SiH2Cl2 on Si-terminated NbSi2(10-12) with a preadsorbed N(CH3)2 density of 3.9 × 10¹⁴ cm⁻², supercell area of 1.53 nm²; RPBE//rev-vdW-DF2 (remark: the same calculation in rev-vdW-DF2 missed its lab check on clean surfaces; an adsorbed state may be short-lived; it may split as it lands); energy of adsorption (negative = exothermic): 0.21 eV
RuOF4 on NH-precovered Ru(0001) (7.9 NH/nm²), supercell area of 1.02 nm²; RPBE//rev-vdW-DF2 (remark: the same calculation in rev-vdW-DF2 missed its lab check on clean surfaces; the layer rearranges into a higher form than its reference, and a lower one may exist); energy of adsorption (negative = exothermic): -2.18 eV; change in E_ads with respect to the pristine surface (positive = less strongly bound): 0.81 eV
SiCl4 adsorbed on Si-terminated NiSi2(111) precovered with 15.6 Ni per nm², 1.15 nm² cell; r²SCAN+rVV10//rev-vdW-DF2 (remark: the same calculation in rev-vdW-DF2 missed its lab check on clean surfaces); energy of adsorption (negative = exothermic): -1.10 eV
CH3(ads) on (Al,Co)-terminated CoAl(110) with Al(CH3)(ads) already present at 7.7 nm⁻², supercell area of 0.91 nm²; rev-vdW-DF2 (remark: this method missed its lab check on clean surfaces); energy of adsorption (negative = exothermic): -0.77 eV; change in E_ads with respect to the pristine surface (positive = less strongly bound): 1.54 eV
AlEt3 adsorbed on GaN(0001), with NH2 on three in four of the top Ga atoms and NH3 on the rest, intact molecule, surface coverage 0.95 nm^-2; HSE06-D3//r²SCAN+rVV10 (remark: not checked against measurements; the slab has an unscreened polarization field; counts from the monomer, though the vapour can be largely dimers); adsorption energy, defined as E(adsorbate/surface) − E(surface) − E(free adsorbate): -1.23 eV
SiH(CH3)3 adsorbed on Ir(111) precovered with 1.9 hfac per nm², 1.61 nm² cell, hfac: hexafluoroacetylacetonate; RPBE//rev-vdW-DF2 (remark: the same calculation in rev-vdW-DF2 missed its lab check on clean surfaces); energy of adsorption (negative = exothermic): 1.79 eV
O2 on zinc-blende ZnS(110) with one H2S per top Zn, two thirds molecular and one third as SH + H, intact molecule, surface coverage 0.82 nm^-2; rev-vdW-DF2//r²SCAN+rVV10 (remark: not checked against measurements; at best metastable, as a reacted form is lower in r2SCAN+rVV10); adsorption energy, defined as E(adsorbate/surface) − E(surface) − E(free adsorbate): -0.12 eV
Rh(CH2CHCH2)(CO)2 on NH-precovered Rh(111) (6.0 NH/nm²), supercell area of 1.01 nm²; RPBE//rev-vdW-DF2 (remark: the same calculation in rev-vdW-DF2 missed its lab check on clean surfaces; the layer rearranges into a higher form than its reference, and a lower one may exist); energy of adsorption (negative = exothermic): -0.45 eV; change in E_ads with respect to the pristine surface (positive = less strongly bound): 1.17 eV
CF4 on amorphous HfO2 bearing 6.7 nm⁻² F, intact molecule, surface coverage 0.84 nm^-2; ωB97M-V//r²SCAN+rVV10 (remark: not checked against measurements; one small patch, and a learned potential made the glass; the surface is metastable, as it has a lower form); adsorption energy, defined as E(adsorbate/surface) − E(surface) − E(free adsorbate): -0.46 eV
NH2 on β-Si3N4(0001) (6.0 Cl/nm², 6.0 NH/nm²), intact molecule, surface coverage 0.67 nm^-2; RPBE-D3//r²SCAN+rVV10 (remark: not checked against measurements; at best metastable, as a reacted form is lower in r2SCAN+rVV10); adsorption energy, defined as E(adsorbate/surface) − E(surface) − E(free adsorbate): -0.12 eV
CO adsorbed on Hf/N-terminated HfN(100); RPBE//rev-vdW-DF2 (remark: the same calculation in rev-vdW-DF2 missed its lab check); energy of adsorption (negative = exothermic): -0.84 eV; formation energy (gas-phase references: CH4, H2O, H2): 1.88 eV
HCOOH on I/Mo(110) at an I precoverage of 5.3 atoms/nm², supercell area of 1.12 nm²; rev-vdW-DF2 (remark: this method missed its lab check on clean surfaces); energy of adsorption (negative = exothermic): -0.84 eV; change in E_ads with respect to the pristine surface (positive = less strongly bound): 0.85 eV